Task: estimate the revTPSS result for L12 TiPd3 in Pm-3m (-2% biaxial strain in the (001) plane).
Answer: calculated band gap 0.00 eV

Q: What does LDA give for V₂RbCsN₄ in F4̄3m?
A: The electron effective mass is 0.21 m_e.

Q: What does PBEsol+D3(BJ) give for Au₂RbCs₃As₂ in Pm (in the Cs₃RbAu₂Sb₂ lattice) (remark: doubtful: it relaxed to a cell whose proportions differ from the given one's by over 8%)?
A: The calculated smallest direct gap is 0.891 eV.

Q: What does PBEsol give for Al5P3As2 in Imm2?
A: The bulk modulus is 81 GPa.

Task: estimate the PBEsol result for K3RbF8 in Immm (remark: doubtful: the cell and its end members may not have kept one structure).
Answer: energy of mixing from RbF2 and KF2 in the I4/mmm structure 3.424 meV/atom

Task: estimate the PBEsol result for CuAg₂ in P4/nmm.
Answer: calculated band gap 0.00 eV

Q: What does MACE-MPA-0 (machine-learned potential) give for Pb₂PtCaO₆ in Cmmm (+1.5% strain applied along the [100] axis) (remark: without LO-TO splitting)?
A: The highest zone-center phonon is 526 cm-1.

Q: What does HSE06 give for CaAuMgSi2 in I-4m2?
A: The calculated band gap is 0.00 eV.

Task: estimate the r2SCAN result for rhombohedral Ca₃SiO₅ in R3m (under biaxial strain of -2.4% in the (101̄0) plane).
Answer: lowest optical phonon at the zone centre (negative if imaginary) 43.97 cm⁻¹

Q: What does HSE06 give for RuSc₂PbO₆ in R3 (under biaxial strain of +2% in the (0001) plane)?
A: The calculated band gap is 1.39 eV.

Task: estimate the vdW-DF-cx result for Ta₃Se₂ in I4/mmm.
Answer: density of states within about 0.2 eV of the Fermi level 0.444 states/eV per atom

Q: What does r2SCAN give for Sn₂CSi in R3m (remark: doubtful)?
A: The density of states within about 0.2 eV of the Fermi level is 0.345 states/eV per atom.